Calculated properties

sodium lanthanum titanium oxide (NaLaTi2O6) (space group P4/mmm) by GGA-PBEsol => formation enthalpy -3.17 eV atom⁻¹